compound & symmetry & system & method & remark & result \\
\hline
LaBi & P4/mmm, tetragonal & at 4.5 GPa & TM & doubtful & average Fermi velocity 3.757 10⁵ m/s \\
Ir2PtNi & I-4m2, tetragonal & - & PBEsol & - & average Fermi velocity 3.449 10⁵ m/s \\
AuCu3-type LaSn3 & - & - & LDA (VWN) & - & average Fermi velocity 6.079 10⁵ m/s \\
L12 Pt3Ag & Pm-3m, cubic & +1% uniaxial strain along [110], other dimensions held & r²SCAN & - & average Fermi velocity 4.288 10⁵ m/s; E(ε) − E(0) 1.504 meV per atom; tension-positive uniaxial stress 2.965 GPa \\